DFT results

We ran LAK on r2SCAN geometries on an O atom (bonded to 2 Ga and 1 Zn; 2.52 Å from the defect) at an O vacancy (charge +2; the missing O was bonded to 1 Ga and 3 Zn; nearest metals Zn at 2.4 Å, Zn at 2.5 Å, Zn at 2.6 Å, Ga at 2.7 Å and In at 3.1 Å) in In-Ga-Zn oxide (amorphous, 3:2:1 metal atomic ratio) (remark: such values missed their lab check; a learned potential made the glass) and found that its quadrupole coupling C_Q of ¹⁷O is 4.87 MHz.
We ran ωB97M-V//r2SCAN+rVV10 on the reaction Ni(CO)4 → Ni(CO)3* + CO (neutral ligand's displacement) on m-HfO₂(1̄11) surface with mixed hydroxylation, 2.3 bridging and 2.3 terminal OH per nm² (periodic surface cell, 1.31 nm²) (remark: not checked against measurements) and found that its adsorption energy before reaction (negative if bound) is -0.81 eV, its reaction energy (from the separated reactants to the separated products) is 0.08 eV, its reaction energy (from the separated reactants to the separated products, at the best site found) is -0.01 eV, its reaction energy (from the separated reactants to the adsorbed products, before desorption) is -0.43 eV and its desorption energy of the gaseous product is 0.51 eV.
We ran harmonic transition-state theory on rev-vdW-DF2 on the reaction ScCp2Cl* → Sc(cyclo[CCHCHCHCH])CpCl* + H* on Al/Sc-terminated Al3Sc(111) precovered with 2.5 (Cp) per nm² (cell cross-section 2.03 nm^2) (remark: this method missed its lab check on clean surfaces' barriers; an adsorbed state may be short-lived; the surface itself rearranges; may be too fast, as any rise to the separated fragments isn't counted) and found that its log10 of the forward rate constant in s⁻¹ (200 °C) is 0.7, its log10 of the forward rate constant in s⁻¹ (300 °C) is 2.6 and its log10 of the forward rate constant in s⁻¹ (400 °C) is 4.0.
When aluminum vacancy (V_Al) diffusion in AlIr [Pm3̄m, No. 221] (matrix self-diffusion) is calculated with DFT (r2SCAN) (remark: not checked against measurements; the ideal crystal is unstable in this method; an upper bound; activation energies built on it missed their lab check), the migration barrier (in all three dimensions) is 2.47 eV.